First-principles data

We ran DFT (r2SCAN) on IrReO6 (R-3) and found that its formation energy is -1.19 eV per atom. When SrTl₂O₄ (Fd3̄m) is calculated with r²SCAN+rVV10, the density is 8.08 g/cm³, the energy above competing phases is 76 meV/atom and the cohesive energy is 4.06 eV/atom. We ran DFT (PBE) on cesium hexafluoroaluminate (Fm3̄m) and found that its density is 4.28 g/cm³, its energy above competing phases is -19 meV/atom and its cohesive energy is 4.38 eV/atom. We ran DFT (PBE) on Mn₃Na₂Cl₈ (R3̄m) and found that its magnetic moment is 0.00 μB per atom. We ran r²SCAN+rVV10 on lutetium(III) telluride (R3̄c) and found that its magnetic moment is 0.00 μB per atom. We ran r²SCAN+U on Ni₄BaO₈ (R3̄m) and found that its capacity on filling it with Li is 104 mAh/g and its mean voltage of filling it with Li is 2.83 V. We ran HSE06+D3 on KPbF3 (R3c) and found that its volume is 19.0 Å³ per atom. When SnHfO₃ (R3̄c) is calculated with r²SCAN+rVV10, the theoretical band gap is 2.33 eV. We ran DFT (r2SCAN) on Hf₃B₄C (P6₃/mmc) and found that its magnetic moment is 0.00 μB per atom. When AlLi₅Te₄ (P2₁/m) is calculated with PBE+D3, the formation energy is -0.89 eV per atom. When Na4CdAs2 (R-3m) is calculated with DFT (r2SCAN), the electronic permittivity by r2SCAN is 5.86. We ran r²SCANh on Nb₃Ta₂Lu₅O₂₀ (C2/c) and found that its volume is 11.8 Å³ per atom. When Al₄ScLu₂Gd (P4/mmm) is calculated with DFT (r2SCAN), the shear modulus is 40 GPa and the Young's modulus is 101 GPa. We ran DFT (r2SCAN) on ZnSb2O6 (P42/mnm) and found that its shear modulus is 96 GPa and its Young's modulus is 249 GPa. We ran DFT (r2SCAN) on Li7TbCd2 (P4/mmm) (remark: 4f moments left out; the magnetic order is undecided) and found that its largest atomic moment is 0.11 μB, its magnetisation is 0.01 T, its size of the spin polarisation at Fermi level is 13 % and its lead of parallel spins over the best other order is 3 meV per magnetic atom. We ran DFT (r2SCAN) on RbCuCl2 (Pa-3) and found that its theoretical band gap is 3.48 eV.